Calculated properties

Compound, Space group, Method, Remark, me* [m₀]
ordered WS1.75Se0.25, "Pm, #6", PBE+D3(BJ), doubtful, 0.61